Compound & Symmetry & Case & Theory & Remark & Result \\
\hline
cubic yttria & Ia$\bar{3}$, cubic & $\mathrm{O_{i}}$-$\mathrm{O_{i}}$ pair, charge -1, spin 1/2, about C1 symmetry, nucleus: Y with 7 O at 2.23 to 2.37 Å, 2.26 Å from the atom with the most spin & hybrid DFT (HSE06) & this charge is never the stable one; the isotropic part lacks core polarization & isotropic part of the ⁸⁹Y hyperfine tensor 8.72 MHz; axial component b of the ⁸⁹Y hyperfine tensor (where A∥ = a + 2b) -0.48 MHz \\
oxygen vacancy in amorphous SnO$_2$ & - & site-averaged & DD-PBE0 + transition-state theory with r2SCAN prefactors & a learned potential made the glass; not checked against measurements; leaves out hops that are too fast for the theory, which lowers the mean & common logarithm of the vacancy jump frequency in s⁻¹ over the lowest barrier, charge state +2, at 100 °C 2.0; common logarithm of the vacancy jump frequency in s⁻¹ over the lowest barrier, charge state +2, at 250 °C 5.1; common logarithm of the vacancy jump frequency in s⁻¹ over the lowest barrier, charge state +2, at 400 °C 6.9 \\
the gas-phase reaction Ti(allyl)Cl3 → TiCl3 + allyl & - & - & a collision-limit estimate on CCSD(T)//PBE0-D3(BJ) & not checked against measurements; the program warned about an electronic state & upper bound on log10(k∞/s⁻¹) at 300 °C 1.5 \\
non-crystalline Al$_2$O$_3$ layer over a non-crystalline InGaZnO$_4$ underlayer & - & O atom (bonded to 1 H at 0.97 Å, 1 Ga at 2.08 Å, 1 Zn at 2.23 Å and 1 In at 2.26 Å; bonded to the added H; 0.9 Å into the amorphous InGaZnO4 from the interface) at an O vacancy with added H and F (charge +2; 0.6 Å into the amorphous InGaZnO4 from the interface) in a stack & PBEsol ΔSCF on HSE06 geometries & atoms' shifts narrowly missed their lab check; one small model of the interface; includes a wider rearrangement of the stack; an unsure alignment & O 1s core-electron binding energy shift (ΔCEBE), zeroed at the interior average of the amorphous InGaZnO$_4$ film without the defect 1.72 eV; ΔE$_{init}$(O 1s) relative to the mean binding energy inside defect-free a-InGaZnO$_4$ 0.96 eV; final-state contribution to the O 1s core-level shift relative to the mean line inside defect-free amorphous InGaZnO$_4$ 0.76 eV \\
W (tungsten) & Pm$\bar{3}$n, cubic & vacancy-mediated migration of vanadium, substituting for W, as a complex with a vacant W site & DFT (r2SCAN) & - & Bader charge of V in the lowest-energy configuration 0.91 e; local magnetic moment on V in the most stable configuration 0 μ_B; relaxation volume in the lowest-energy state -8.9 Å^3; d$_{min}$(V-W) in the lowest-energy configuration 2.47 Å \\
SiH$_2$I$_2$* dissociation into SiH$_2$I* and I* on the Si-terminated (112) surface of tetragonal MoSi$_2$ with 14.5 preadsorbed F atoms per nm² & - & surface cell area 1.24 nm² & harmonic transition-state theory on rev-vdW-DF2 & this method missed its lab check on clean surfaces' barriers; the surface itself rearranges; an adsorbed state may be short-lived; the layer has a lower arrangement that the search missed; the layer rearranges into a higher form than its reference, and a lower one may exist; may include a further rebuilding of the surface; only an estimate, as no saddle converged & log₁₀ of the forward rate constant k$_f$ (s⁻¹) at 200 °C -37.3; log₁₀ of the forward rate constant k$_f$ (s⁻¹) at 300 °C -28.7; log₁₀ of the forward rate constant k$_f$ (s⁻¹) at 400 °C -22.7 \\
atomic H adsorbed on Si-terminated PtSi(011) (axes b < a < c) precovered with 10.1 Si per nm² & - & surface cell area 1.58 nm² & rev-vdW-DF2 & - & net Bader charge of the adsorbate -0.62 e; adsorption-induced work function shift Δφ 0.03 eV; highest unscaled harmonic adsorbate frequency ω$_{max}$ 2013 cm^-1 \\
bixbyite indium(III) oxide & Ia$\bar{3}$, cubic & $\mathrm{Ni_{i}}$, net charge +4 e & PBEsol (partly with r2SCAN force constants) + T-matrix & not checked against measurements; the defect's scattering is probably a little low; a charged defect's resonance can depend on the cell's size & lowest resonance frequency in phonon scattering from the phase shifts, including broad resonances 2.0 THz \\
the aqueous cleavage of the Si-F bond of Si(SiH3)3-F (a cluster model of silicon after a halogen's etch) by acid hydrolysis with H3O⁺ & - & 2 further explicit waters, etchant at 1 mol/L, direct path with no adduct & ωB97M-V/SMD//B3LYP-D4 & this method missed its lab check; probably too high, as the hydronium must stay beside the bond & free energy of the pre-reaction complex with respect to the isolated reactants at 25 °C 32.3 kJ mol⁻¹; Gibbs free energy of the transition state (Si–O formation, Si–F cleavage and H transfer) relative to the separated reactants at 25 °C 76.3 kJ mol⁻¹; G(product complex) − G(separated reactants) at 25 °C 68.3 kJ mol⁻¹ \\
clean (001) face of HfO$_2$ in the monoclinic phase & - & surface O atom (bonded to 2 Hf, and to Ga of the adsorbate; 0.3 Å below the adsorbate-free surface's top heavy atom) beside intact adsorbed GaMe3, adsorbed at a surface density of 0.95 × 10¹⁴ per cm² & HSE06 ΔSCF on r2SCAN+rVV10 geometries & its lab check passed, but had no case like this; the surface is metastable, as it has a lower form & O 1s core ionization energy (relative to the vacuum level of the surface with no adsorbate, calibrated using one experimental peak) 535.51 eV; O 1s core-level shift with respect to the substrate line -0.54 eV \\
gas-phase dissociation InMe2(NiPr2)⁺ → InMe2 + NiPr2⁺ (rearranged) & - & - & ωB97M-V//ωB97X-D3(BJ) & not checked against measurements & dissociation energy D_0 0.66 eV \\
O at the fcc Ag Σ5 (210)[001] symmetric tilt GB & - & Γ = 1/0.75 atoms/nm² & DFT (r2SCAN) & not checked against measurements & solute segregation energy at the fracture surface, lowest-energy site of both surfaces, relative to an interstitial site in bulk Ag (negative means attraction to the surface) -0.99 eV \\
interstitial O near the Si$_4$O$_5$N$_2$/Si(001) interface & - & 2.7 Å past interface 1 into the amorphous Si$_4$O$_5$N$_2$, for q = 0 bound to 1 N + 1 Si, for q = -2 bound to 2 Si & TASK & one site in one model; not converged with the cell's size; the same calculation in HSE06 missed its lab check & effective electron correlation energy, U_eff, of the defect in charge state -1 0.55 eV \\
bare InP(110) & - & etch step (*P)2(*PH)InCl → the surface without it + InCl(g) (InCl leaving; once the site has reacted with 1 HCl), 1.47 nm² cell & HSE06-D3(BJ)//r2SCAN+rVV10 & not checked against measurements & reaction energy including product desorption 3.22 eV \\
amorphous In-Ga-Zn-O (In:Ga:Zn = 1:2:1) & - & Zn atom (bonded to 4 O; 3.28 Å from the defect) at interstitial H (charge -1; as H on metal; nearest metals Ga at 1.6 Å, Ga at 2.7 Å, Zn at 2.7 Å, Zn at 3.0 Å and Zn at 3.3 Å) & HSE06 on r2SCAN geometries & such values missed their lab check; a learned potential made the glass; usually not the lowest form at this charge & ⁶⁷Zn NQCC (C_Q) 41.3 MHz \\
amorphous gallium-zinc oxide (5:1 Ga:Zn) & - & Ga atom (with a share of the trapped electrons; neighbours O at 1.84, 1.89 and 1.93 Å; nearest metal Ga at 2.39 Å; 2.46 Å from the defect) at an O vacancy holding one H (charge -1; as H on metal; the missing O was bonded to 3 Ga; nearest metals Ga at 1.9 Å, Ga at 2.0 Å, Ga at 2.5 Å, Ga at 2.9 Å and Zn at 3.0 Å) & HSE06 ΔSCF on r2SCAN geometries & not checked against measurements; a learned potential made the glass; metals trap two of the electrons; includes a lasting rearrangement of the glass; without the cell's charged background, about 0.2 eV higher per unit of positive charge & XPS chemical shift ΔE$_b$ of the Ga 2p level relative to its mean in the defect-free film -0.98 eV \\